Relaxed structures from a DFT study of these cases:
- bulk wurtzite Al0.67Sc0.33N; ordered alloy with zigzag chains of the rarer cation, stress-free
- bulk rock-salt TiN; stress-free
- a shorted capacitor of wurtzite Al0.67Sc0.33N (0001) between Ti-ended TiN(111) electrodes; 8 cation planes thick, ordered alloy with zigzag chains of the rarer cation, rock-salt TiN strained to fit the film, abrupt single-domain model

They can include metastable forms, forms that only their symmetry keeps from distorting, and reference structures, such as a clean host or a free molecule. Many lattices were held, and may come from another functional. Learned potentials proposed many of the starting structures, and made any amorphous part.

A periodic stack of film and electrode (16 Al, 36 N, 4 Ru, 8 Sc and 12 Ti atoms), relaxed in r2SCAN+rVV10 with its third lattice vector free:
76
Lattice="5.6364 0 0 -2.8182 4.9051 0 -1.8672 -0.024 29.8861" pbc="T T T"
N 2.958 1.845 1.766
N 0.143 3.071 1.769
N 5.493 0.003 2.085
Sc 1.978 0.005 2.27
Al -0.93 1.694 2.46
Al 1.889 3.219 2.463
N -1.012 1.802 4.314
N 1.806 3.11 4.316
N 2.066 0.004 4.432
Sc -0.026 0.004 4.803
Al 2.85 1.672 4.927
Al 0.031 3.24 4.928
N 2.92 1.776 6.795
N 0.101 3.134 6.796
N -0.121 0.002 6.96
Sc 1.96 0.003 7.355
Al -0.934 1.682 7.405
Al 1.885 3.228 7.405
N -1.012 1.787 9.281
N 1.807 3.123 9.281
N 2.043 0.003 9.485
Sc -0.053 0.003 9.821
Al 2.85 1.687 9.911
Al 0.032 3.223 9.91
N 2.927 1.786 11.789
N 0.109 3.124 11.787
N -0.13 0.002 11.937
Sc 1.951 0.002 12.316
Al -0.926 1.673 12.401
Al 1.89 3.237 12.402
N -0.988 1.764 14.278
N 1.827 3.148 14.278
N 2.029 0.002 14.457
Sc -0.039 0.002 14.903
Al 2.857 1.683 14.876
Al 0.038 3.229 14.884
N 2.949 1.785 16.738
N 0.13 3.131 16.752
N -0.117 0.002 17.074
Sc 2.035 0.013 17.391
Al -0.93 1.741 17.444
Al 1.889 3.166 17.451
Ru -2.967 4.863 19.375
Ru -1.521 2.416 19.95
Ru 1.301 2.414 19.974
Ru -0.14 4.856 20.095
N -1.351 0.693 20.921
N 1.096 0.699 20.94
N -2.929 3.441 20.888
N -0.126 3.183 21.142
Ti 2.693 1.598 22.292
Ti -0.116 1.564 22.39
Ti -1.557 4.063 22.375
Ti 1.319 4.062 22.375
N -1.543 2.408 23.593
N 1.299 2.408 23.6
N -2.94 4.861 23.618
N -0.118 4.877 23.592
Ti -1.527 0.78 24.899
Ti 1.291 0.773 24.894
Ti -2.935 3.233 24.901
Ti -0.125 3.23 24.863
N 2.689 1.598 26.126
N -1.535 4.04 26.139
N 1.282 4.078 26.124
N -0.103 1.598 26.151
Ti -1.541 2.394 27.346
Ti 1.305 2.486 27.344
Ti -0.135 4.87 27.326
Ti -2.925 4.865 27.403
N -0.146 3.077 28.948
N 2.682 1.76 28.985
N -2.708 4.881 29.61
Al 0.931 1.634 29.809
Al -1.897 3.213 29.814
Sc 0.864 4.875 29.823

A periodic stack of film and electrode (16 Al, 36 N, 4 Ru, 8 Sc and 12 Ti atoms), relaxed in r2SCAN+rVV10 with its third lattice vector free:
76
Lattice="5.6364 0 0 -2.8182 4.9051 0 0.5373 0.8425 30.2598" pbc="T T T"
Al -0.015 3.239 0.006
N 2.877 1.779 1.874
N 0.058 3.132 1.886
N 2.654 4.908 1.988
Al 4.663 1.67 2.45
Al 1.848 3.239 2.449
Sc -0.91 4.909 2.381
N 4.592 1.772 4.337
N 1.776 3.134 4.336
N -0.823 4.906 4.548
Al 2.812 1.686 4.935
Al -0.005 3.22 4.932
Sc 2.728 4.906 4.874
N 2.893 1.785 6.819
N 0.074 3.118 6.817
N 2.655 4.904 7.031
Sc -0.885 4.904 7.321
Al 4.667 1.683 7.426
Al 1.848 3.22 7.426
N 4.592 1.782 9.306
N 1.773 3.121 9.306
N -0.811 4.904 9.49
Sc 2.738 4.904 9.809
Al 2.813 1.678 9.901
Al -0.006 3.226 9.901
N 2.887 1.778 11.779
N 0.069 3.125 11.779
N 2.658 4.904 11.992
Sc -0.884 4.904 12.302
Al 4.663 1.687 12.38
Al 1.844 3.216 12.381
N 4.579 1.796 14.256
N 1.761 3.107 14.257
N -0.801 4.904 14.483
Sc 2.723 4.905 14.731
Al 2.814 1.687 14.876
Al -0.005 3.216 14.876
N 2.89 1.811 16.766
N 0.07 3.092 16.765
N 2.585 4.906 16.843
Al 4.665 1.651 17.34
Al 1.846 3.253 17.339
Sc -0.938 4.905 17.275
Ti 1.945 4.887 19.793
Ti 3.271 2.423 19.854
Ti 0.485 2.479 19.86
Ti -0.915 4.9 20.064
N 0.474 0.828 21.118
N 3.33 0.813 21.117
N -0.932 3.246 21.123
N 1.892 3.271 21.111
Ti 1.898 1.64 22.376
Ti 4.712 1.632 22.351
Ti 0.494 4.083 22.386
Ti 3.292 4.082 22.366
N 0.488 2.449 23.642
N 3.303 2.451 23.647
N -0.928 4.902 23.639
N 1.893 4.909 23.648
Ti 0.482 0.815 24.863
Ti 3.299 0.814 24.917
Ti -0.933 3.272 24.898
Ti 1.883 3.266 24.904
N 4.621 1.618 26.329
N 1.927 1.739 26.324
N 3.381 4.023 26.304
N 0.495 4.102 26.337
Ru 0.487 0.813 27.335
Ru -0.866 3.17 27.628
Ru 1.963 3.379 27.631
Ru 3.189 0.843 27.666
N -0.555 2.709 29.656
N 2.253 3.886 29.655
N 2.647 0.841 29.816
Sc 6.108 0.844 30.029
Al 3.341 2.511 30.248
